Calculated properties

Crystal & Symmetry & Case & Method & Result \\
\hline
IrAg$_{2}$BaF$_{8}$ & P2/m, no. 10 & +4.5% biaxial strain parallel to (100), zero out-of-plane strain & r²SCAN & mean nearest-neighbour (NN) spacing 2.185 Å; smallest first-neighbour distance of fluorine 1.947 Å; largest F–ligand distance in the first coordination shell 3.002 Å \\
Ti$_{2}$FeSi$_{2}$ & C2/m, no. 12 & biaxially strained by -3% in the (001) plane & PBEsol & reflectivity R(λ = 589 nm) 51.58 %; RI at 589 nm 3.059; RI at 193 nm 2.037; extinction coefficient at 193 nm 2.049 \\